Calculated properties

r²SCAN+rVV10 run on bare Cu(111), reaction RuO4 → RuO3* + O* at a full inhibitor layer of 1,2,4-triazole (bound by triazole → C2H2N3* + ½ H2; 5.4 per nm²), less one molecule per cell,, 1.48 nm² cell (remark: not checked against measurements; an unconfirmed saddle; the inhibitors move aside, over an unknown barrier) finished: transition-state level, with the zero of energy at the separated reactants = -2.73 eV, Ea from the adsorbed state = 0.72 eV, ΔETS, inhibited minus uninhibited surface, each at its best site = 0.08 eV
HSE06-D3(BJ)//r²SCAN+rVV10 run on amorphous HfO2 with 6.7 OH/nm², reaction O-H* + Hf(MeCp)2Me2 → O-Hf(MeCp)Me2* + MeCpH (Hf(MeCp)2Me2 = dimethylbis(methylcyclopentadienyl)hafnium) at a full inhibitor layer of acetic acid (bound by AcOH + OH* → C2H3O2* + H2O; 6.7 per nm²), less one molecule per cell,, A = 1.19 nm² per cell (remark: not checked against measurements; a higher saddle may lie on the way; a surface atom is drawn up, over an unknown barrier; from a constrained structure, not a true saddle; one patch of a glass that a learned potential made; the true top may be higher) finished: transition-state level, with the zero of energy at the separated reactants = 1.69 eV, Ea from the adsorbed state = 2.52 eV, ΔETS, inhibited minus uninhibited surface, each at its best site = 1.86 eV